First-principles data

formula; symmetry; functional; mean atomic volume [Å³/atom]
PbAgBaNaSe4; I-4, #82; PBEsol; 28.7
Bi6Ga5In; P3m1, #156; r2SCAN+D3(BJ)+SOC; 33.0
SnZnPb2S4; Pmm2, #25; BEEF-vdW; 25.7
MgZr2In; Cmmm; PET-OMAD-S (machine-learned potential); 21.0